Simulation summary

tetragonal Ce4Mn4SiGe3 (I4mm, no. 107), at p = 15 GPa / HSE / density of states within about 0.4 eV of the Fermi level 0.667 states/eV per atom
trigonal SrCoO2 (P3_121, no. 152) / GGA-PBEsol / density of states within about 0.4 eV of the Fermi level 0.558 states/eV per atom / spin polarisation near the Fermi level -82.53 % / highest zone-centre vibration of the computed cell 610.0 cm⁻¹ / largest spin moment on one atom 2.274 μB
monoclinic Y6Ge3Se2S (C2/m, no. 12), +1.5% isotropic strain within the (001) plane / GGA-PBEsol / density of states within about 0.4 eV of the Fermi level 0.280 states/eV per atom / energy relative to the unstrained cell 3.894 meV/atom / mean in-plane stress, positive in tension 1.769 GPa
hexagonal FeNiAs (P-62m, no. 189) / r2SCAN+rVV10 (remark: not the ground state) / density of states within about 0.4 eV of the Fermi level 0.609 states/eV per atom / spin polarisation near the Fermi level -28.65 % / largest spin moment on one atom 2.862 μB
B2 ScRu / LDA / density of states within about 0.4 eV of the Fermi level 0.869 states/eV per atom
B2 YCu / HSE / density of states within about 0.4 eV of the Fermi level 0.501 states/eV per atom
trigonal LaInGe2 (P-3m1, no. 164) / LDA / density of states within about 0.4 eV of the Fermi level 0.370 states/eV per atom
tetragonal V2Ir3Al (P4/mmm, no. 123) / mBEEF / density of states within about 0.4 eV of the Fermi level 0.717 states/eV per atom
B12SiC (R3m) / GGA-PBEsol / density of states within about 0.4 eV of the Fermi level 0.207 states/eV per atom / highest zone-centre vibration of the computed cell 1078 cm⁻¹
trigonal Hf2S (P-3m1, no. 164) / r²SCAN / density of states within about 0.4 eV of the Fermi level 0.283 states/eV per atom / highest zone-centre vibration of the computed cell 344.2 cm⁻¹
monoclinic HfTiNi2Si8 (P2/m, no. 10) / GGA-PBEsol / density of states within about 0.4 eV of the Fermi level 0.365 states/eV per atom / shear modulus (Hill average) 76.69 GPa / Young's modulus (Hill average) 195.1 GPa / highest zone-centre vibration of the computed cell 448.9 cm⁻¹ / energy of mixing from TiNiSi4 and HfNiSi4 in the R-3m structure 6.339 meV/atom / Poisson's ratio (Hill average) 0.272
monoclinic Y3Sc5O4 (C2, no. 5) / HSEsol / density of states within about 0.4 eV of the Fermi level 0.417 states/eV per atom
monoclinic ScW5 (P2/m, no. 10) / GGA-PBEsol / density of states within about 0.4 eV of the Fermi level 0.675 states/eV per atom
tetragonal Ta4NbMo7 (I4/mmm, no. 139) / GGA-PBEsol / density of states within about 0.4 eV of the Fermi level 0.608 states/eV per atom / shear modulus (Hill average) 101.9 GPa / Young's modulus (Hill average) 269.3 GPa / highest zone-centre vibration of the computed cell 259.3 cm⁻¹ / Poisson's ratio (Hill average) 0.321 / longitudinal speed of sound in a polycrystal 5.505 km/s
tetragonal CoS (P4/nmm, no. 129) / r2SCAN+D3(BJ) / density of states within about 0.4 eV of the Fermi level 0.613 states/eV per atom / spin polarisation near the Fermi level 37.40 % / highest zone-centre vibration of the computed cell 381.5 cm⁻¹ / largest spin moment on one atom 0.540 μB
orthorhombic Ta3Co5 (Cmmm, no. 65) / LDA / density of states within about 0.4 eV of the Fermi level 0.930 states/eV per atom
trigonal Zr3Al3Si2C4 (P-3m1, no. 164) / HSE / density of states within about 0.4 eV of the Fermi level 0.183 states/eV per atom / elastic constant C11 310.4 GPa / elastic constant C12 105.1 GPa / elastic constant C13 76.68 GPa / elastic constant C33 282.2 GPa / elastic constant C44 -7.38 GPa
trigonal Pd3Cu2Ag (P-3m1, no. 164) / HISS / density of states within about 0.4 eV of the Fermi level 0.223 states/eV per atom / highest zone-centre vibration of the computed cell 222.1 cm⁻¹ / energy of mixing from PdCu and PdAg in the Pm-3m structure 33.93 meV/atom
trigonal Ti3V3C4Si2 (P3m1, no. 156) / MS1 / density of states within about 0.4 eV of the Fermi level 0.381 states/eV per atom
orthorhombic Ta3V3Se4 (Amm2, no. 38) / vdW-DF-C09 / density of states within about 0.4 eV of the Fermi level 0.813 states/eV per atom
trigonal HfNb3Si2C6 (P3m1, no. 156), in the unit cell of HfTi3Si2C6 / optB88-vdW / density of states within about 0.4 eV of the Fermi level 0.389 states/eV per atom
trigonal ZnYAl4 (P-3m1, no. 164), in the unit cell of MgYAl4 / WC / density of states within about 0.4 eV of the Fermi level 0.480 states/eV per atom
hexagonal NaTe (P6_3/mmc, no. 194) / r²SCAN / density of states within about 0.4 eV of the Fermi level 0.412 states/eV per atom
monoclinic Ca3HfZr2Sb6 (Cm, no. 8) / HSE / density of states within about 0.4 eV of the Fermi level 0.219 states/eV per atom / energy of mixing from CaZrSb2 and CaHfSb2 in the R3m structure 0.185 meV/atom
MgCdGe2Bi4 (I-4) / optB88-vdW / density of states within about 0.4 eV of the Fermi level 0.168 states/eV per atom
monoclinic Ca2YSe3 (C2/m, no. 12) / r²SCAN / density of states within about 0.4 eV of the Fermi level 0.248 states/eV per atom / highest zone-centre vibration of the computed cell 243.4 cm⁻¹
trigonal Ba2Ni3 (P-3m1, no. 164) / rMS-RPBEl / density of states within about 0.4 eV of the Fermi level 0.981 states/eV per atom
rhombohedral Y6BiO12 (R-3, no. 148), uniaxially strained by -2.4% along [0001] / r2SCAN-L / density of states within about 0.4 eV of the Fermi level 0.602 states/eV per atom
ScFePt2 (C2/m) / r²SCAN / density of states within about 0.4 eV of the Fermi level 0.518 states/eV per atom / spin polarisation near the Fermi level -72.60 % / largest spin moment on one atom 3.001 μB
Ba3Sc2ZrO9 (P-3m1), +3% biaxial strain in the (11-20) plane / r²SCAN / density of states within about 0.4 eV of the Fermi level 0.800 states/eV per atom / energy relative to the unstrained cell 19.12 meV/atom / mean in-plane stress, positive in tension 6.563 GPa
rhombohedral CdGe2 (R-3m, no. 166) / HSE / density of states within about 0.4 eV of the Fermi level 0.258 states/eV per atom
tetragonal NbVF6 (I4/mmm, no. 139) / optB86b-vdW+SOC / density of states within about 0.4 eV of the Fermi level 0.523 states/eV per atom / largest spin moment on one atom 2.285 μB / largest orbital moment on one atom, in size 0.139 μB